With r2SCAN+rVV10, we obtain for the (311) rocksalt PbSe surface a surface energy γ of 0.48 J/m².
With r2SCAN, Reuss's bound at 300 K, we obtain for VP2 (C2/m) a r2SCAN Reuss-averaged bulk modulus at 300 K of 153.1 GPa.
Calculations on Cs3SbS3 (P213) with r2SCAN+rVV10 yield an atomic volume of 38.1 Å3/atom.
Calculations on PbSiF6 (R-3m) with r²SCAN yield a density of 6.01 g/cm3, an energy above the lowest-energy combination of other phases of -54 meV/atom and a cohesive energy per atom of 4.75 eV per atom.
With derived from diffusion Monte Carlo on cohesion (with LDA's fixed nodes) and from the RPA on formation and cohesion (on r2SCAN's orbitals), we obtain for Sr5Si2N6 (C2/c) a cohesive-energy deficit in the random-phase approximation (RPA) of 0.17 eV per atom.
With HSE, we obtain for PbZnF6 (R-3) a calculated E_g^dir of 4.09 eV.
With r²SCAN, we obtain for the (11-26) surface of Li2BaGa2Ge2 (R-3m) an electron work function of 3.53 eV.
With r²SCAN, we obtain for BaAgP (P63/mmc) a density of 5.84 g/cm3, an energy above the lowest-energy combination of other phases of -64 meV/atom and a cohesive energy per atom of 3.65 eV per atom.
Calculations on Zr2Ni2Be15 (R-3m) with r²SCAN yield a K_0 of 139 GPa.
Calculations on BaGdZn2Ge2 (P63/mmc) with r²SCAN yield an atomic volume of 24.0 Å3/atom.
With r²SCAN, we obtain for the (101) Ca(SH)2 surface (Pnnm) a VBM depth below vacuum of 6.16 eV.
Calculations on Sc3P (Cmcm) (no spin) with r²SCAN yield a formation energy from the elements of -0.89 eV per atom.